AM05+SOC run on MnCsF6 [R-3m] (remark: doubtful: the average over energy may be far from the value at the Fermi level itself, and can even change the other way) finished: DOS near E_F (about ±0.2 eV) = 0.930 states/eV per atom
LDA (VWN) run on Ni2In3 [P-3m1], +1.2% uniaxial strain along [0001] finished: DOS near E_F (about ±0.2 eV) = 0.333 states/eV per atom